Simulation summary

Crystal & Case & Functional & Remark & Result \\
\hline
α-cristobalite SiO2(101) with 4.9 single silanols per nm² & band of the C-O stretch of CO bonded to Ru (the lower in wavenumber of 2 such; one mode per cell) at the reacting site before the step O-Ru(C5H5)(CO)2* + H2O → O-Ru(OH)(CO)2* + CpH (earlier: RuCpEt(CO)2 binds at O-H and loses Et as C2H6), 1.6 nm² cell & r2SCAN+rVV10 & not checked against measurements & per-cell infrared absorption intensity for light polarized normal to the surface 64 km/mol \\
Si(100)-(2×1), with one OH and one H on each dimer, and every OH on the same side of the row & band of the umbrella of CH3 bonded to C (mixed with the wag of CH2 bonded to C and N; 3 modes per cell) at the reacting site after the step O-H* + Hf(NEtMe)4 → O-Hf(NEtMe)3* + HNEtMe, 1.2 nm² cell & rev-vdW-DF2 & not checked against measurements; the product may have lower forms & per-cell infrared absorption intensity for light polarized normal to the surface 5.6 km/mol \\
β-Si3N4(0001) with 6.0 NH2 and 6.0 NH per nm² & band of the Si-C stretch of CH2 bonded to C and Si (2 modes per cell) at the reacting site after the step N-H* + Si(nPr)Cl3 → N-Si(nPr)Cl2* + HCl, 1.5 nm² cell & rev-vdW-DF2 & not checked against measurements; the product may have lower forms & per-cell infrared absorption intensity for light polarized normal to the surface 3.5 km/mol \\
amorphous InGaZnO4 with 6.9 OH per nm² & band of the O-H stretch of weakly hydrogen-bonded OH bonded to two Zn (one mode per cell) at the reacting site after the step O-H* + SiH3(NiPr2) → O-SiH3* + HNiPr2, 1.2 nm² cell & DFT (PBEsol) & not checked against measurements; one small patch, and a learned potential made the glass; the product may have lower forms; rough, from few k-points & infrared band strength per cell, summed over the two in-plane axes 410 km/mol \\